Simulation summary

Ce3Ga (Pm-3m) / r2SCAN / interband ε2 (3 eV): 12 / interband ε2 (5 eV): 7.8